Computed values

Sc3C (space group No. 193) by SevenNet-0 (machine-learned potential) → frequency of the lowest Γ-point optical mode (negative values denote imaginary frequencies) -600.6 1/cm
CdGaSbSe (space group No. 160) by hybrid DFT (HSE06) (remark: without LO-TO splitting) → ω_max(Γ) 224 1/cm
ordered In0.8Al0.2P (space group No. 44) by PET-MAD-S 1.6 (machine-learned potential) → atomic volume 24.6 Å³ per atom
CaTiIr2 (space group No. 123) by DFT-PBEsol (remark: doubtful) → avg. Fermi velocity vF 5.980 10⁵ m/s
YCuAu4 (space group No. 160) by DFT (r2SCAN) → mass per unit volume 14.26 g/cm^3, mean NN distance 2.752 Å, lattice parameter a 5.525 Å, lattice parameter c 12.42 Å, average distance from the Cu site to its 6 nearest neighbors 2.614 Å
Mg3Ir2RhSi3 (space group No. 189) by PET-OMAD-S (machine-learned potential) (remark: without LO-TO splitting) → ω_max(Γ) 384 1/cm
ordered CaMgSe0.5S1.5 (space group No. 38) by DFT (r2SCAN) → directional harmonic mean hole mass ⟨1/mh*⟩⁻¹ 0.904 m0, max. Γ phonon freq. (computed cell) 350.6 1/cm
Ca2Rh3Zn (space group No. 166) by DFT-PBEsol → atomic volume 17.3 Å³ per atom